We ran MACE-MPA-0 (machine-learned potential) on orthorhombic ZnAgSc2 (Pmma) (+0.5% (001) biaxial strain) and found that its atomic volume is 19.7 A^3/atom.

We ran PET-MAD-S 1.6 (machine-learned potential) on orthorhombic AlGaTl3Sb5 (Imm2) and found that its atomic volume is 34.0 A^3/atom.

When hexagonal ZrScN (P-6m2) is calculated with r2SCAN, the atomic volume is 16.0 A^3/atom.

When orthorhombic CuNiRu (Imm2) (at 5 gigapascals) is calculated with PBEsol, the atomic volume is 11.6 A^3/atom.

We ran PBEsol on orthorhombic PdFe7 (Pmmm) and found that its atomic volume is 11.7 A^3/atom.

We ran PET-OMat-S (machine-learned potential) on monoclinic Ni8PtFeMn2 (Cm) (+1.6% (100) biaxial strain) and found that its atomic volume is 11.9 A^3/atom.

We ran PBEsol on K2H4SnS2O10 (P-1) and found that its atomic volume is 13.0 A^3/atom.

When rhombohedral Pb3GeSi10 (R3m) is calculated with PBEsol, the atomic volume is 23.8 A^3/atom.

We ran PET-OMat-S (machine-learned potential) on monoclinic ZnIrSr2 (P21/m) and found that its atomic volume is 28.2 A^3/atom.

We ran LDA on tetragonal PdZrSc2 (P4/mmm) and found that its atomic volume is 19.2 A^3/atom.

When Ca2ScPd4Ge3 (P-4m2) is calculated with SCAN+rVV10, the atomic volume is 18.9 A^3/atom.

When CuInBr4 (C2/m) (+1.2% biaxial strain in the (100) plane) is calculated with rev-vdW-DF2, the atomic volume is 27.4 A^3/atom.